trigonal Ca$_{2}$NiO$_{6}$Pt (P-3m1) was studied in PBEsol+DMFT, where its maximum PM-phase persistent d-shell moment equals 0.056 μB and its maximum equal-time d-shell moment equals 1.176 μB. Within PBEsol+DMFT, orthorhombic Pd$_{3}$Rh (Pmmn) is found to have a maximum PM-phase persistent d-shell moment of 0.524 μB, a maximum equal-time d-shell moment of 1.350 μB and a quasiparticle mass enhancement of 1.393. Within PBEsol+DMFT, tetragonal AlFe$_{6}$Sn (P4/mmm) is found to have a maximum PM-phase persistent d-shell moment of 2.399 μB and a maximum equal-time d-shell moment of 2.649 μB. monoclinic Fe$_{5}$Ni$_{4}$Si$_{3}$ (C2/m) was studied in PBEsol+DMFT, where its maximum PM-phase persistent d-shell moment equals 2.267 μB and its maximum equal-time d-shell moment equals 2.560 μB. monoclinic La$_{2}$LiO$_{6}$Ru (P2$_{1}$/c) (uniaxial strain ∥ [100]: -1%) was studied in PBEsol+DMFT, where its maximum PM-phase persistent d-shell moment equals 2.317 μB and its maximum equal-time d-shell moment equals 2.639 μB. trigonal N$_{4}$Ta$_{2}$TiV (P3m1) was studied in PBEsol+DMFT, where its maximum PM-phase persistent d-shell moment equals 0.170 μB and its maximum equal-time d-shell moment equals 1.689 μB. tetragonal CoFe$_{4}$NiPd$_{2}$ (I4/mmm) ((001)-plane biaxial strain: +1.2%) was studied in PBEsol+DMFT, where its maximum PM-phase persistent d-shell moment equals 2.436 μB and its maximum equal-time d-shell moment equals 2.705 μB. Within PBEsol+DMFT, tetragonal Al$_{3}$Co$_{4}$Nb (I4/mmm) (ε$_{biax}$ = +2% in the (001) plane, all other strains zero) is found to have a maximum PM-phase persistent d-shell moment of 0.382 μB, a maximum equal-time d-shell moment of 1.703 μB and a quasiparticle mass enhancement of 1.720.